Calculated properties

At the r²SCAN level, tetragonal Na2PbP4O12 (P4/nbm) shows a number of 2p electrons per oxygen atom in filled states of 5.0 and a mean energy of the filled oxygen 2p states measured from the valence band edge of -3.02 eV.

At the r2SCAN+U level, tetragonal KYCu2O4 (P4/mmm) shows a number of 2p electrons per oxygen atom in filled states of 5.1 and a mean energy of the filled oxygen 2p states measured from the valence band edge of -2.58 eV.

According to r²SCAN, CsAlBP2O8(OH) (P21/c) has a number of 2p electrons per boron atom in filled states of 1.1, a mean energy of the filled boron 2p states measured from the valence band edge of -6.71 eV, a number of 3p electrons per phosphorus atom in filled states of 1.1, a mean energy of the filled phosphorus 3p states measured from the valence band edge of -5.42 eV, a number of 2p electrons per oxygen atom in filled states of 5.0 and a mean energy of the filled oxygen 2p states measured from the valence band edge of -3.11 eV.

According to r2SCAN+rVV10, C5H12ClNO (P21/c) has a number of 2p electrons per carbon atom in filled states of 2.9, a mean energy of the filled carbon 2p states measured from the valence band edge of -4.78 eV, a number of 1s electrons per hydrogen atom in filled states of 0.7, a mean energy of the filled hydrogen 1s states measured from the valence band edge of -5.22 eV, a number of 2p electrons per oxygen atom in filled states of 5.0 and a mean energy of the filled oxygen 2p states measured from the valence band edge of -3.44 eV.

At the r²SCAN level, YbRh2Si2 (I4/mmm) shows a number of 3p electrons per silicon atom in filled states of 2.7 and a centroid of the occupied Si 3p PDOS (EF = 0) of -4.00 eV.

At the r²SCAN level, Ca2Rh3Ir2B4 (Fmmm) shows a number of 4d electrons per rhodium atom in filled states of 8.3, a centroid of the occupied Rh 4d PDOS (EF = 0) of -3.34 eV, a number of 5d electrons per iridium atom in filled states of 8.0, a centroid of the occupied Ir 5d PDOS (EF = 0) of -3.27 eV, a number of 2p electrons per boron atom in filled states of 2.5 and a centroid of the occupied B 2p PDOS (EF = 0) of -4.12 eV.

According to r2SCAN+U, monoclinic CaTiW(PO4)3 (Cc) has a number of 3d electrons per titanium atom in filled states of 2.1, a mean energy of the filled titanium 3d states measured from the valence band edge of -3.49 eV, a number of 5d electrons per tungsten atom in filled states of 3.5, a mean energy of the filled tungsten 5d states measured from the valence band edge of -5.06 eV, a number of 3p electrons per phosphorus atom in filled states of 1.0 and a mean energy of the filled phosphorus 3p states measured from the valence band edge of -7.75 eV.

At the r2SCAN+rVV10 level, monoclinic KAcSiS4 (P21/m) shows a number of 3p electrons per potassium atom in filled states of 6.0, a mean energy of the filled potassium 3p states measured from the valence band edge of -12.76 eV, a number of 6d electrons per actinium atom in filled states of 1.7, a number of 5f electrons per actinium atom in filled states of 0.5, a mean energy of the filled actinium 5f states measured from the valence band edge of -2.83 eV and a number of 3p electrons per silicon atom in filled states of 2.2.

At the r2SCAN+U level, orthorhombic NbVO4 (Cmm2) shows a number of 4d electrons per niobium atom in filled states of 2.5, a mean energy of the filled niobium 4d states measured from the valence band edge of -5.70 eV, a number of 3d electrons per vanadium atom in filled states of 3.0, a mean energy of the filled vanadium 3d states measured from the valence band edge of -2.40 eV, a number of 2p electrons per oxygen atom in filled states of 4.9 and a mean energy of the filled oxygen 2p states measured from the valence band edge of -4.36 eV.

According to r²SCAN, tetragonal La2Cu4AgGa3 (P-4m2) has a number of 5d electrons per lanthanum atom in filled states of 2.2, a centroid of the occupied La 5d PDOS (EF = 0) of -2.32 eV, a number of 4f electrons per lanthanum atom in filled states of 0.2, a centroid of the occupied La 4f PDOS (EF = 0) of -1.69 eV, a number of 3d electrons per copper atom in filled states of 9.7 and a centroid of the occupied Cu 3d PDOS (EF = 0) of -3.10 eV.

At the r²SCAN level, monoclinic Tl2Cr2US6 (C2/m) shows a number of 5f electrons per uranium atom in filled states of 2.9, a mean energy of the filled uranium 5f states measured from the valence band edge of -0.84 eV, a number of 3p electrons per sulfur atom in filled states of 4.6 and a mean energy of the filled sulfur 3p states measured from the valence band edge of -3.30 eV.

At the r2SCAN+rVV10 level, monoclinic CsRbPo5 (Cm) shows a number of 5p electrons per cesium atom in filled states of 6.0, a centroid of the occupied Cs 5p PDOS (EF = 0) of -9.02 eV, a number of 4p electrons per rubidium atom in filled states of 6.0, a centroid of the occupied Rb 4p PDOS (EF = 0) of -11.82 eV, a number of 6p electrons per polonium atom in filled states of 4.3 and a centroid of the occupied Po 6p PDOS (EF = 0) of -2.39 eV.